Simulation summary

Within r2SCAN, Fe substituting for Si at the C core of a 90° Shockley partial in cubic silicon carbide (SiC) (F-43m) (Burgers vector 1/6⟨112⟩, line along ⟨110⟩, glide plane (111), core structure: glide set, with the double-period reconstruction, one defect per 12.3 Å of line) is found to have a nearest-neighbour distance of Fe in the bulk, charge state -1 of 2.00 Å, a Löwdin atomic charge on Fe in the bulk (q = -1) of 1.36 e and a Hirshfeld-projected atomic moment of iron in the bulk for defect charge -1 of 3.64 μ_B.